PW91+SOC gives TiTaO4 (Cmmm) a density of states within about 0.2 eV of the Fermi level of 0.522 states/eV per atom and a largest spin moment on one atom of 0.385 μB.